{"compound": "Mg₄Se₃S", "space_group": "P6₃mc", "method": "PET-OMat-S (machine-learned potential)", "energy relative to the composition-weighted average of MgSe and MgS in their P63mc forms [meV atom⁻¹]": 3.316}